Task: estimate the DFT-LDA result for rhombohedral FeNi4GeTe2 [R3m].
Answer: spin-spiral twist rate from the generalised Bloch theorem 305 ° per nm

Task: estimate the LDA+U result for trigonal ReSi2O6 [P-31m] (remark: with a gain too small to trust).
Answer: spin-spiral twist rate from the generalised Bloch theorem 639 ° per nm

Q: What does LDA+U give for cubic CaCu3O4 [Pm-3n]?
A: The spin-spiral twist rate from the generalised Bloch theorem is 0 ° per nm.

Task: estimate the LDA+U result for pyrolusite (manganese dioxide).
Answer: spin-spiral twist rate from the generalised Bloch theorem 307 ° per nm

Q: What does LDA+U give for monoclinic Fe8Ti3O18 [C2/m]?
A: The spin-spiral twist rate from the generalised Bloch theorem is 305 ° per nm.